When lithium boronitride (#12) is calculated with r²SCAN, of the electrons alone, the double refraction is 0.304 and the refr. index is 1.906. We ran r2SCAN on Pd3AuH (#221) and found that its highest zone-centre vibrational wavenumber excluding the longitudinal-optical (LO) shift is 218 cm-1, its lowest optical phonon frequency is 17 cm-1 and its vibrational frequency of H with all other atoms fixed is 103 cm-1. We ran r2SCAN on Y2Ga2AlSi (#187) and found that its net magnetization is 0.0 μB/atom. When YHfSb (#139) is calculated with r2SCAN, the theoretical density is 8.62 g/cc, the decomposition energy ΔE_d (compound minus competing phases) is 100 meV atom⁻¹, the E_coh per atom is 5.18 eV/atom and the density of states at the Fermi level is 0.86 per eV per atom.